DFT results

| Compound | Space group | Case | Method | Remark | Result |
|---|---|---|---|---|---|
| CrSnInCl₆ | P3 | +3% [11̄00]/[112̄0] shear strain | r²SCAN+rVV10 | doubtful | CBM effective mass 1.67 m₀ |
| SnPtHf₆ | P3 | - | MS2 | - | density of electronic states g(E) within roughly 0.4 eV on either side of the Fermi level 0.841 states/eV per atom |
| PtCo₂Fe₉ | P4/mmm | - | DFT-LDA | - | stiffness matrix element C13 204.1 GPa; stiffness matrix element C33 306.1 GPa; stiffness matrix element C44 143.8 GPa; largest local spin magnetic moment μ_spin 2.541 Bohr magnetons; MAE (positive for easy axis) 0.122 meV atom⁻¹; E_MCA/V (easy axis positive) 1.761 MJ/m³ |
| C₆H₁₂N₂O₄ | P1̄ | P = 4 GPa | HSE06+D3 | - | longest N–neighbour distance in the first coordination sphere 1.050 Å; dilatation ΔV/V -12.35 % |
| wolframite-type indium vanadate | - | -1% isotropic strain within the (100) plane | DFT (PBEsol) | - | CBM effective mass 2.49 m₀ |
| Ga₄Au₄TeSe₇ | Pm | - | SevenNet-l3i5 (machine-learned potential) | - | average volume per atom 29 A^3/atom |
| ReLi₂S₃ | R3̄c | - | MACE-MPA-0 (machine-learned potential) | - | average volume per atom 15 A^3/atom |
| AlCr₄Mo | F4̄3m | - | HSEsol | - | calculated VBM–CBM gap 0.0 eV |
| Ti3Si4Ge2 | C2 | - | r2SCAN meta-GGA | - | average volume per atom 15 A^3/atom |
| CoRuNb | P6₃/mmc | - | HSE06 hybrid DFT | - | enthalpy of formation -0.1 eV/atom |
| tin disulfide (SnS₂) | - | ultrathin sheet | r2SCAN meta-GGA | - | ionization potential (IP) 7.1 eV |
| NiPt₃Fe₄ | Pmmm | - | PBEsol+DMFT | - | largest lasting magnetic moment of any d shell in the paramagnetic regime 2.660 Bohr magnetons; instantaneous d-shell moment (maximum over sites) 2.864 Bohr magnetons |
| Sn₃AlZr₂Gd₃ | P6₃/mcm | - | PBE+U | - | average volume per atom 25 A^3/atom |
| ScIrCoSi | F-43m | - | r2SCAN meta-GGA | - | net magnetic moment μ 0.3 μ_B/atom |
| RhAgP2O8 | C2/m | +3% biaxial strain in the (001) plane, other dimensions held | DFT (PBEsol) | - | net magnetic moment μ 0.0 μ_B/atom |
| Al₃Ga₂PdMg₃ | P6̄2m | - | r2SCAN meta-GGA | - | average volume per atom 18 A^3/atom |
| GeClBr | C2/m | - | r²SCAN+rVV10 | - | harmonic mean of the directional hole effective masses 1.716 m₀ |
| C₅H₁₀CdN₄O₄S₂ | P2₁2₁2₁ | P = 4 GPa | r²SCAN+D3(BJ) | - | longest C–neighbour distance in the first coordination sphere 1.323 Å; dilatation ΔV/V -12.35 % |
| Au₂Mo | Cmcm | - | EAM (force field) | - | average volume per atom 17 A^3/atom |
| CuNCO | Cm | +3.6% uniaxial strain along [010], other dimensions held | WC | doubtful | harmonic mean of the directional hole effective masses 4.022 m₀ |
| VSc₂AsO₈ | Amm2 | +2.25% biaxial strain parallel to (001), zero out-of-plane strain | G0W0+BSE | - | ground-state direct-exciton binding energy 1.290 eV; photon energy of the first optically allowed exciton resonance 4.470 eV; optical reflectance for 589 nm light 10.93 %; real part of the complex refractive index at 589 nm 1.988 |
| CrMo₂Nb₃C₂N₄ | Cm | - | r²SCAN+rVV10 | - | average volume per atom 10 A^3/atom |
| Zn₂PtMn | I4/mmm | P = 3 GPa | DFT (PBEsol) | - | density of electronic states g(E) within roughly 0.2 eV on either side of the Fermi level 0.299 states/eV per atom; mean Fermi velocity ⟨vF⟩ 6.216 10⁵ m/s; spin polarisation near the Fermi level -26.09 %; Hill shear modulus 67.23 GPa; aggregate Young's modulus Y (VRH) 178.9 GPa; stiffness matrix element C11 272.7 GPa |
| ordered VS₀.₅Se₁.₅ | Pmn2₁ | - | TASK | - | net magnetic moment μ 0.4 μ_B/atom |